Calculated properties

Q: What does r2SCAN+rVV10 give for rhombohedral CuGeAsSe [R3m]?
A: The enthalpy of formation is -0.18 eV atom⁻¹.

Q: What does r2SCAN meta-GGA give for tetragonal HfNi<sub>2</sub>Si<sub>3</sub> [I4/mmm]?
A: The enthalpy of formation is -0.66 eV atom⁻¹.

Q: What does r2SCAN meta-GGA give for orthorhombic Ag<sub>2</sub>GeO<sub>3</sub> [P2<sub>1</sub>2<sub>1</sub>2<sub>1</sub>]?
A: The enthalpy of formation is -0.97 eV atom⁻¹.

Task: estimate the r2SCAN+rVV10 result for monoclinic AuGaTeS [Cc].
Answer: enthalpy of formation -0.35 eV atom⁻¹

Task: estimate the r2SCAN meta-GGA result for stannite CuZn<sub>2</sub>GaS<sub>4</sub>.
Answer: enthalpy of formation -0.85 eV atom⁻¹

Task: estimate the r2SCAN+rVV10 result for tetragonal BaPbCl<sub>2</sub>F<sub>2</sub> [P4mm].
Answer: enthalpy of formation -2.89 eV atom⁻¹

Task: estimate the r2SCAN+rVV10 result for B2 YAu.
Answer: enthalpy of formation -0.90 eV atom⁻¹

Q: What does r2SCAN meta-GGA give for monoclinic Ge<sub>5</sub>Te<sub>6</sub> [C2/c]?
A: The enthalpy of formation is -0.01 eV atom⁻¹.